Computed values

Task: estimate the vdW-DF result for the (100) surface of TaW in Cmmm (film thickness 8.1 Å).
Answer: calculated band gap 0.00 eV